Calculated properties

At the r²SCAN ΔSCF on r²SCAN+rVV10 geometries level, a Zr atom (in C6H18N3Zr; bonded to 3 N, and to 3 N of the surface) of the adsorbed product of the step N-H* + Zr(NMe2)4 → N-Zr(NMe2)3* + HNMe2 on NH-terminated TiN(111) (1 ML of NH on the sites of the next N layer) (adsorbate coverage of 1.08 per nm²) (remark: not checked against measurements; an idealized termination; the product may have lower forms; less sure for a transition metal in a compound) shows a core-level Zr 3d5/2 binding-energy shift (relative to Zr bonded to 4 N in gaseous Zr(NMe2)4, after adding the adsorbate-free surface's work function) of -2.10 eV, an initial-state part of the Zr 3d5/2 shift (relative to Zr bonded to 4 N in gaseous Zr(NMe2)4, after adding the adsorbate-free surface's work function) of -0.24 eV and a final-state (screening) part of the Zr 3d5/2 shift (relative to Zr bonded to 4 N in gaseous Zr(NMe2)4, after adding the adsorbate-free surface's work function) of -1.86 eV.

According to harmonic transition-state theory on RPBE//rev-vdW-DF2, the reaction RuF5* → RuF4* + F* on Ru(0001) precovered with 15.7 Zn per nm² (1.02 nm² cell) (remark: may be too fast, as any rise to the separated fragments isn't counted) has a log10 of the reaction probability per collision from the gas (300 °C) of 0.0.

At the DFT (r2SCAN) level, an O atom (bonded to 1 Ga and 2 Zn; 3.47 Å from the defect) at interstitial H (charge -1; as H on metal; nearest metals Ga at 1.6 Å, Ga at 3.3 Å, Ga at 3.4 Å, Ga at 3.5 Å and Ga at 3.5 Å) in amorphous Ga-Zn oxide (Ga:Zn = 2:1) (remark: not checked against measurements; a learned potential made the glass; usually not the lowest form at this charge; without the cell's charged background, about 0.2 eV higher per unit of positive charge; with the core hole its sign may differ) shows an initial-state O 1s binding-energy shift (relative to its element's mean in the defect-free film) of -0.07 eV and an initial-state O 1s binding-energy shift (relative to the same atom without the defect) of 0.05 eV.

At the r²SCAN with a full core hole level, an O atom (neighbours Ga at 1.82 Å (which has 4 O), Zn at 1.94 Å (4 O), In at 2.08 Å (5 O)) in amorphous In-Ga-Zn oxide (In:Ga:Zn = 2:3:1) (defect-free, quenched sample 8, 1 eV broadening, energy scale calibrated to ZnO's measured peak) (remark: not checked against measurements; a learned potential made the glass) shows a peak cross-section of the O K-edge absorption (1st of 5 peaks) of 0.89 Mb, a peak cross-section of the O K-edge absorption (2nd of 5 peaks) of 0.88 Mb, a peak cross-section of the O K-edge absorption (3rd of 5 peaks) of 0.63 Mb, a peak cross-section of the O K-edge absorption (4th of 5 peaks) of 0.50 Mb and a peak cross-section of the O K-edge absorption (5th of 5 peaks) of 0.44 Mb.

According to r²SCAN+rVV10, a slab model of the tetragonal HfO2 (101) surface (P42/nmc, free-standing, 6 cation layers) (indices based on a 3.6 × 3.6 × 5.2 Å cell, adsorbate-free, 1 Si on the Hf sublattice per 45 Å² cell, dopants in the innermost layers) (remark: not checked against measurements) has a mean change on doping in the bond vectors of cation layer 1 (counted from the surface, mean of both faces) of 0.10 Å, a mean change on doping in the bond vectors of cation layer 2 (counted from the surface, mean of both faces) of 0.16 Å and a mean change on doping in the bond vectors of cation layer 3 (counted from the surface, mean of both faces) of 0.26 Å.

At the rev-vdW-DF2 level, an adsorbed Co cluster of 4 atoms on alpha-cristobalite SiO2 (101) having 4.9 NH2 sites per nm² (unreacted adsorbed state) (remark: the same calculation in r2SCAN+rVV10 missed its lab check; may include a change of the surface itself; rests on an intact structure that is metastable against reacting with the surface; the surface is metastable, as it has a lower form; the flat form isn't level) shows an energy of the heaped or upright form less the flat-lying form of -0.40 eV.

At the rev-vdW-DF2 level, H2(ads) on TaSi2(10-12) with Si termination and a precoverage of 11.8 Si/nm² (in-plane cell area 1.53 nm²) (remark: this method missed its lab check on clean surfaces) shows an adsorption energy (negative if bound) of -0.08 eV and a change in adsorption energy from the clean surface (positive if weaker) of -0.02 eV.

According to r²SCAN with HSE06 band edges, Er_{Y} in rhombohedral yttrium oxyfluoride (R-3m) (chemical potentials referenced to the elemental phases) (remark: the guest's 4f shell is frozen; not checked against measurements) has a formation energy with Fermi level in mid gap of 0.15 eV and a most stable charge with Fermi level in mid gap of 0.00 e.

At the rev-vdW-DF2//r²SCAN+rVV10 level, the reaction HBr(g) → Br(surface) + 1/2 H2(g) on initially bare InP(110), after adsorbing 12.2 Br per nm² (1.47 nm² cell) (remark: r2SCAN+rVV10 missed its lab check on metals; a rebuilt layer, which a real surface needn't reach) shows a mean reaction energy (from zero up to this coverage) of -0.84 eV.

According to RPBE, YPt2Si2 (I4/mmm) (remark: the lattice has imaginary phonons at 295 K in one or more functionals) has a lattice constant a of 4.2289 Å and a lattice constant c of 9.8996 Å.

According to ωB97M-V/SMD//B3LYP-D4, intermediate 1 for oxidative attack of H2O2 on the Cd-Te bond of Cd(OH)(H2O)2-TeH (CdTe model cluster) in aqueous solution (3 further explicit waters, etchant at 1 mol/L, multistep oxidation; at this point: with the bond whole and no new group other than water on the metal after the oxidant has split) has a Cd-Te Wiberg bond order (bond to the leaving group) of 0.31, an intrinsic atomic orbital charge on the central Cd of 1.46 e and an intrinsic atomic orbital charge on the leaving Te of 0.63 e.

According to rev-vdW-DF2//r²SCAN+rVV10, the etch step HBr(g) → Br (on 1 W) + H (on 1 O) (HBr splitting its H-Br bond, starting over W and O) on clean monoclinic WO3(001) surface (surface area of 1.08 nm² per cell) (remark: not checked against measurements) has an adsorption energy before reaction (negative if bound) of -0.52 eV and a reaction energy (from the separated reactants to the product) of -0.58 eV.